First-principles data

LDA predicts that C₅H₅NSe₃ (space group P1̄) has a mean electron effective mass of 0.79 electron masses.
LDA predicts that HfBa₂S₄ (space group Pbam) has a mean electron effective mass of 0.48 electron masses.